First-principles data

formula  symmetry  functional  density of states within about 0.2 eV of the Fermi level [states/eV per atom]
ordered Ge$_{0.75}$Sn$_{0.25}$C  Pm  HSE06  0.170
HfMoSe2Te2  P3m1  vdW-DF3-opt2  0.348
FeB2  P63/mmc  HSEsol  0.168
InAl3N3Sb  P3m1  PBEsol  0.192